{"compound": "a shorted capacitor of polar (Pca21) Hf0.5Zr0.5O2 (001) between O-ended RuO2(100) electrodes", "system": "8 cation planes thick, ordered alloy, rutile RuO2 strained to fit the film, abrupt single-domain model, polarization counted from cubic fluorite, with 1/2 O removed and 1/2 N added for each outermost cation at its top interface, polarized away from the top interface, at the interface that the polarization points away from", "method": "r2SCAN+rVV10", "remark": "not checked against measurements; an electrode reconstructed", "Zr(film)–Ru(electrode) contacts per unit interface area [per nm²]": 6.3, "length of the shortest contact between zirconium in the film and ruthenium in the electrode [Å]": 3.03, "average contact length d_avg from zirconium in the film to ruthenium in the electrode [Å]": 3.22, "Hf(film)–Ru(electrode) contacts per unit interface area [per nm²]": 7.6, "length of the shortest contact between hafnium in the film and ruthenium in the electrode [Å]": 3.12, "average contact length d_avg from hafnium in the film to ruthenium in the electrode [Å]": 3.32}
{"compound": "W_6 on clean α-MoO3(010)", "system": "lowest-energy isomer identified, without surface reaction", "method": "HSE06+D3(BJ)//r2SCAN+rVV10", "remark": "the same calculation in r2SCAN+rVV10 missed its lab check; may include a change of the surface itself; an atom lies within the surface; includes a change of depth between the clusters; a larger cell may hold a lower, longer shape; rests on an intact structure that is metastable against reacting with the surface", "fragmentation energy into adsorbed clusters of 4 and 2 atoms [eV]": -0.92}
{"compound": "Nb2N (niobium subnitride)", "space_group": "P-31m", "system": "indium diffusing by the vacancy mechanism, substitutional on the Nb site, paired with V_Nb", "method": "optB86b-vdW on r2SCAN geometries", "remark": "not checked against measurements", "Eb(solute–vacancy), with Eb > 0 for attraction [eV]": 0.38}
{"compound": "CH3O adsorbed on Ir(111) precovered with 1.9 acac per nm²", "system": "1.61 nm² cell, acac: acetylacetonate", "method": "rev-vdW-DF2", "nearest-neighbour O_ads–Ir_surf distance [Å]": 2.00, "C–H bond distance in the adsorbate [Å]": 1.11, "C–O bond distance in the adsorbate [Å]": 1.40}
{"compound": "Ti2AlC", "space_group": "P63/mmc", "system": "Cd migration by the vacancy mechanism, on Al's site, paired with a vacancy of Al", "method": "RPBE on r2SCAN geometries", "remark": "the same calculation in r2SCAN missed its lab check; diffusion in real samples may be far faster", "activation energy of diffusion with equilibrium vacancies, referenced to bulk Al [eV]": 3.44}
{"compound": "chlorine diffusion along the Σ=5 (001) twist boundary of face-centred cubic Cu", "method": "RPBE", "remark": "the same calculation in r2SCAN missed its lab check", "Q ∥ [310] (incl. any defect formation) [eV]": 0.80, "Q ∥ [-130] (incl. any defect formation) [eV]": 0.80}
{"compound": "W (wolfram)", "space_group": "Im-3m", "system": "ordered alloy formed by replacing 1 out of every 16 W atoms with P, W15P (Pm-3m), neutral cell, [100] uniaxial tension with lateral and shear stresses relaxed", "method": "r²SCAN", "σ_true (tension, ε = 13.9%) [GPa]": 25.8, "σ_true (tension, ε = 15%) [GPa]": 25.7, "σ_true (tension, ε = 16.2%) [GPa]": 24.9, "σ_true (tension, ε = 17.5%) [GPa]": 23.9}
{"compound": "monoclinic gallium sesquioxide", "system": "zirconium-zinc pair (Zr(Ga)–Zn(Ga)), +1 charge state, spin-1/2, at Ga sites with 4 and 6 O neighbors at average distances of 1.84 and 2.00 Å respectively, near-C1 symmetry", "method": "DD-PBE0 on HSE06 geometries", "total net spin on gallium atoms [electrons]": -0.02, "total net spin on oxygen atoms [electrons]": 1.02, "total net spin on zinc atoms [electrons]": 0.00, "total net spin on zirconium atoms [electrons]": 0.00}